Calculated properties

crystal; space group; system; method; remark; result
HfV3O8; Pmmm; Bi atom occupying a vanadium lattice site (site 1 of 3), 1 in every 9 substituted; r2SCAN+rVV10; -; "average DOS within approximately ±0.4 eV of the Fermi level 0.280 states/eV per atom; spin polarization near the Fermi level 97.13 %; M_tot per cell 7 Bohr magnetons; largest on-site spin moment 1.069 Bohr magnetons"
Mg2HfIn; P4/mmm; neutral In-on-Mg antisite, supercell of 32 atoms; hybrid DFT (HSE06); -; average DOS within approximately ±0.4 eV of the Fermi level 0.340 states/eV per atom
Sc4Ru3Si; P4/mmm; -; DFT (LDA); -; average DOS within approximately ±0.4 eV of the Fermi level 0.553 states/eV per atom
LaY2Fe4Ni5; C2; -; DFT (PBEsol); doubtful: the average over energy may be far from the value at the Fermi level itself, and can even change the other way; average DOS within approximately ±0.4 eV of the Fermi level 1.018 states/eV per atom
ScPd7P2; I4/mmm; Co atom occupying a Pd lattice site (10-fold site), 1 in every 35 substituted; r2SCAN+rVV10; -; average DOS within approximately ±0.4 eV of the Fermi level 0.356 states/eV per atom
YNi4Sn6; I-42m; -; r2SCAN+SOC; -; average DOS within approximately ±0.4 eV of the Fermi level 0.523 states/eV per atom
Zr4Pd3PtIn8; I4/mmm; -; DFT (r2SCAN); -; "average DOS within approximately ±0.4 eV of the Fermi level 0.422 states/eV per atom; energy of mixing ΔE_mix (reference states: ZrPdIn2 and ZrPtIn2, both in space group P4/mmm) -2.916 meV atom⁻¹"
NbCr4Ga; F-43m; Sn atom occupying a Ga lattice site, 1 in every 4 substituted; DFT (LDA); -; average DOS within approximately ±0.4 eV of the Fermi level 0.668 states/eV per atom